{"compound": "Cu2ScN2I", "space_group": "I-4m2", "system": "(100) surface, 8.1 Å film", "method": "DFT-PBE", "mean distance to the closest neighbouring atom [Å]": 2.136, "distance between the top and bottom atomic planes of the slab [Å]": 7.428, "closest atom–atom distance [Å]": 1.853}